Simulation summary

Task: estimate the LDA (VWN) result for the (110) MgSc3In surface (space group Cmcm, No. 63) (9.1 Å thin film).
Answer: electronic density of states near the Fermi level (within about 0.2 eV) 1.573 states/eV per atom

Task: estimate the optB86b-vdW result for a (10-10) film of Mg6La2Ge3 (about 7 Å thick (on the ordered crystal's own axes), with Pb for the outermost Ge).
Answer: electronic density of states near the Fermi level (within about 0.2 eV) 0.611 states/eV per atom

Q: What does MVS give for the (110) CaYS2 surface (space group P4/mmm, No. 123) (11.0 Å thin film)?
A: The electronic density of states near the Fermi level (within about 0.2 eV) is 0.277 states/eV per atom.

Q: What does HSE06 hybrid DFT give for the (100) surface of MoIr2 (space group Pnma) (9.5 Å film)?
A: The electronic density of states near the Fermi level (within about 0.2 eV) is 0.568 states/eV per atom.

Q: What does r2SCAN+D3(BJ)-ATM give for the (001) Ti2Rh surface (space group Cmcm, No. 63) (8.7 Å thin film)?
A: The electronic density of states near the Fermi level (within about 0.2 eV) is 1.051 states/eV per atom.

Task: estimate the r2SCAN+D3(BJ) result for the (001) Mg5TiIr6 surface (space group Immm, No. 71) (13.0 Å thin film).
Answer: electronic density of states near the Fermi level (within about 0.2 eV) 0.434 states/eV per atom

Task: estimate the BEEF-vdW result for AuSnAs (space group P3m1, No. 156).
Answer: electronic density of states near the Fermi level (within about 0.2 eV) 0.491 states/eV per atom and avg. Fermi velocity vF 8.996 10⁵ m/s

Q: What does DFT (PBEsol) give for the (100) surface of Cu2ZnAl2 (space group Pmmn) (4.1 Å film) (remark: doubtful)?
A: The electronic density of states near the Fermi level (within about 0.2 eV) is 0.476 states/eV per atom.